Calculated properties

At the r2SCAN level, AgInSn2 intermetallic in Pmm2 shows an a-axis length of 3.142 Å, a b of 4.214 Å, a c lattice constant of 7.335 Å, a density of 7.867 g/cm³ and an average nearest-neighbor distance of 3.096 Å. At the OFR2 level, PtTiCu2 in Cmmm shows a density of electronic states g(E) within roughly 0.2 eV on either side of the Fermi level of 0.549 states/eV per atom and a mean magnitude of the group velocity on the Fermi surface of 3.868 10⁵ m/s. According to PBEsol, FrBaF3 in Pm-3m has a mean high-frequency relative permittivity of 2.364, a n_avg (long-wavelength limit, mean over directions) of 1.538 and a birefringence (ne − no) of 0.000. According to WC, PbGeP2 in I-42d has a density of electronic states g(E) within roughly 0.2 eV on either side of the Fermi level of 0.040 states/eV per atom. According to HSE06, Zn3Ga5 intermetallic in R-3m (remark: doubtful: it includes the strain energy of another functional's geometry) has a formation energy from the elements of 0.06 eV/atom. According to LDA, platinum nickel germanide (PtNi2Ge4) in R-3m has an atomic volume of 14.9 A^3/atom. At the evGW0@r²SCAN level, dehydroxylated pyrophyllite (Al2Si4O11) shows a calculated Eg of 7.83 eV. At the r2SCAN level, gadolinium gallium oxide (GdGa3O6) in R3 (remark: without LO-TO splitting) shows a highest optical phonon frequency at Γ of 695 1/cm.